Calculated properties

- BeZn2Se2Te(11-20) slab [P3m1, #156], d_slab = 6.0 Å: HSE06 average nearest-neighbor distance 2.328 Å, vertical distance between the film's topmost and bottommost nuclei 4.304 Å, smallest interatomic separation 2.135 Å
- WAgCu, (100)-oriented film, thickness ≈ 11 Å, Ni substituted for the outermost Ag: PBEsol average nearest-neighbor distance 2.530 Å, vertical height h between the lowest and highest atoms 9.204 Å, distance from a substituent to the closest unsubstituted atom of the slab 2.474 Å
- NaBGeO4 [I-4], (100) surface, 12.1 Å film: HSE06 average nearest-neighbor distance 1.613 Å, vertical distance between the film's topmost and bottommost nuclei 11.63 Å, smallest interatomic separation 1.283 Å
- VRh5, (010)-oriented film, thickness ≈ 11 Å, Ir substituted for the outermost Rh: PBEsol average nearest-neighbor distance 2.570 Å, vertical height h between the lowest and highest atoms 9.220 Å, distance from a substituent to the closest unsubstituted atom of the slab 2.511 Å
- CoPtZn2(110) slab [Fm-3m, #225], d_slab = 4.2 Å: r2SCAN average nearest-neighbor distance 2.593 Å, vertical distance between the film's topmost and bottommost nuclei 2.654 Å, smallest interatomic separation 2.590 Å
- SrMgZnGe2(100) slab [I-4m2, #119], d_slab = 4.4 Å: r2SCAN average nearest-neighbor distance 2.670 Å, vertical distance between the film's topmost and bottommost nuclei 3.441 Å, smallest interatomic separation 2.499 Å
- RuB2 [Pmmn], (110) surface, 7.3 Å film: r2SCAN average nearest-neighbor distance 1.884 Å, vertical distance between the film's topmost and bottommost nuclei 5.540 Å, smallest interatomic separation 1.732 Å
- 1T-PdSe2 [P-3m1], sheet, 1 layer: r2SCAN+D3(BJ) average nearest-neighbor distance 2.502 Å, vertical height h between the lowest and highest atoms 2.667 Å, a 3.666 Å
- Mg3WO6(001) slab [P2_1/c, #14], d_slab = 11.3 Å: HSE06 average nearest-neighbor distance 1.927 Å, vertical distance between the film's topmost and bottommost nuclei 11.17 Å, smallest interatomic separation 1.818 Å
- MgPbSSe(11-20) slab [P-6m2, #187], d_slab = 4.0 Å: HSE06 average nearest-neighbor distance 2.617 Å, vertical distance between the film's topmost and bottommost nuclei 2.159 Å, smallest interatomic separation 2.510 Å
- AgAl(001) slab [Fd-3m, #227], d_slab = 10.0 Å: r2SCAN average nearest-neighbor distance 2.820 Å, vertical distance between the film's topmost and bottommost nuclei 8.045 Å, smallest interatomic separation 2.801 Å
- Mg3ScNi4(110) slab [P4/mmm, #123], d_slab = 6.5 Å: r2SCAN average nearest-neighbor distance 2.566 Å, vertical distance between the film's topmost and bottommost nuclei 4.616 Å, smallest interatomic separation 2.472 Å